According to HSE06, Cr$_2$SiO$_5$ (space group P-1, #2) (temperature: 600) has a relative weight of the four-phonon channel in the scattering of phonons that carry heat, from HSE06-based Boltzmann transport at 600 K of 3.7 % and a phonon mean free path at 50% cumulative lattice thermal conductivity at 600 K (BTE, HSE06) of 64.0 nm.